DFT results

* HfZrTiTe3S3 (space group P1, no. 1): r2SCAN+rVV10 (remark: doubtful: it includes the strain energy of another functional's geometry) mixing enthalpy with respect to R3 HfZrTiS6 and R3 HfZrTiTe6 14.15 meV atom⁻¹